Calculated properties

hafnium zinc nitride (Hf₃ZnN) (space group Cmcm) (element: Hf) was studied in DFT (r2SCAN), where its avg. screening shift (Hf 4f7/2) equals 0.12 eV.